First-principles data

GaAlBAs3 (Imm2) by vdW-DF3-opt2 -> mh* (harmonic average over directions) 0.169 m₀
cubic LiBa₄Bi₃O₁₂ (Im-3m, no. 229) by PBEsol (remark: doubtful) -> mh* (harmonic average over directions) 1.117 m₀
trigonal Rb₂LiCrBr₆ (P-3m1, no. 164) by r²SCAN -> mh* (harmonic average over directions) 1.319 m₀, largest atomic spin magnetic moment 2.959 μ_B
trigonal BiGaTeO₆ (P312, no. 149) by r²SCAN -> mh* (harmonic average over directions) 0.616 m₀
monoclinic InAl₃P₃As (Pm, no. 6) by MS2 -> mh* (harmonic average over directions) 0.403 m₀
orthorhombic Sc₄MoWO₁₂ (Amm2, no. 38) by r²SCAN (remark: doubtful) -> mh* (harmonic average over directions) 1.907 m₀
orthorhombic NaCuCd₄In₂S₈ (Amm2, no. 38) by WC -> mh* (harmonic average over directions) 0.326 m₀, enthalpy of mixing ΔH_mix from the Fmm2 end members NaCd₂InS₄ and CuCd₂InS₄ 14.38 meV per atom
Sc2InGa2N5 (C2/m) by LDA (remark: doubtful) -> mh* (harmonic average over directions) 0.657 m₀
tetragonal NaLiTe (P4/nmm, no. 129) by PBEsol (remark: doubtful) -> mh* (harmonic average over directions) 0.460 m₀
orthorhombic Li₉Sb₂As (Immm, no. 71) by PBEsol+D3(BJ) -> mh* (harmonic average over directions) 0.292 m₀, enthalpy of mixing ΔH_mix from the Fm-3m end members Li₃Sb and Li₃As 5.460 meV per atom
rhombohedral MoSSe (R3m, no. 160), 2D slab, 1L nanosheet by MS1 -> mh* (harmonic average over directions) 0.590 m₀
Tl2HfBr2I4 (C2/m) by WC -> mh* (harmonic average over directions) 1.352 m₀
monoclinic La₆AgAuO₁₂ (C2/m, no. 12) by SCAN+rVV10 (remark: doubtful) -> mh* (harmonic average over directions) 2.045 m₀
tetragonal Ga₄GeSb₂Te (I-42m, no. 121) by r2SCAN+SOC (remark: doubtful: the gap is so narrow that the bands may be inverted) -> mh* (harmonic average over directions) 0.044 m₀
orthorhombic Rb₂TeSe₂ (Cmc2₁, no. 36) by r²SCAN -> mh* (harmonic average over directions) 1.061 m₀, G_Hill 9.77 GPa, polycrystalline Young's modulus (Hill) 24.26 GPa, isotropic Poisson ratio (VRH) 0.242, longitudinal acoustic velocity (polycrystalline average) 2.608 km/s, speed of sound (shear waves, polycrystal) 1.521 km/s
orthorhombic Al₂BiSbO₈ (Cmmm, no. 65) by r²SCAN -> mh* (harmonic average over directions) 1.349 m₀
orthorhombic K₂Pd₃Te₄ (Fmmm, no. 69) by r²SCAN -> mh* (harmonic average over directions) 0.624 m₀
cubic Ra₂PbTeO₆ (Fm-3m, no. 225) by PBEsol -> mh* (harmonic average over directions) 0.639 m₀, G_Hill 45.88 GPa, polycrystalline Young's modulus (Hill) 120.5 GPa, elastic stiffness c11 204.0 GPa, elastic stiffness c12 59.29 GPa
triclinic AuAlClBr₃ (P1, no. 1) by LDA -> mh* (harmonic average over directions) 1.075 m₀
monoclinic BaSr₃Pd₄Te₄ (C2, no. 5) by optB88-vdW (remark: doubtful: the gap is so narrow that the bands may be inverted) -> mh* (harmonic average over directions) 0.425 m₀
monoclinic Ga₂Al₂B₂As₅P (C2, no. 5) by PBEsol (remark: doubtful: it relaxed to a cell whose proportions differ from the given one's by over 8%) -> mh* (harmonic average over directions) 0.201 m₀, enthalpy of mixing ΔH_mix from the Imm2 end members GaAlBP₃ and GaAlBAs₃ 7.394 meV per atom
monoclinic CaOCl (C2/m, no. 12), 2D slab, 3-layer-thick film by vdW-DF-C09 -> mh* (harmonic average over directions) 1.721 m₀
monoclinic CsGaSe₂ (C2/c, no. 15) by LDA -> mh* (harmonic average over directions) 1.624 m₀
Cs4Ca4AsPSb2 (I4mm) by mBJ (remark: doubtful) -> mh* (harmonic average over directions) 2.060 m₀